First-principles data

[PBEsol] SnGe (space group Cm), P substituting for Ge (site 4 of 4), 1 in 16: density of states within about 0.4 eV of the Fermi level = 0.233 states/eV per atom
[revTPSS] Ca2PdPtSn4 (space group Amm2), neutral missing Pt atom (v_Pt), 32-site supercell, all Δμ = 0 relative to the elemental phases (remark: doubtful: it includes the strain energy of another functional's geometry): formation energy = 2.01 eV
[HSE06] Hg2S5Zn3 (space group Imm2), (100) face, slab thickness = 7.8 Å: ionization potential = 6.53 eV
[PBEsol] AlAs2Ga (space group P1), Ge-for-As substitution (Ge_As) (site 1 of 6), 1 of 12 replaced (remark: doubtful): substitution energy = 1.54 eV